A Ga atom (bonded to 5 O at 1.89 to 2.07 Å) in amorphous In-Ga oxide (In:Ga = 1:5) (defect-free, quenched sample 7) was studied in LAK on r²SCAN geometries (remark: such values missed their lab check; a learned potential made the glass; the sign means little, as η is near 1), where its ⁷¹Ga quadrupolar coupling constant C_Q equals -10.3 MHz.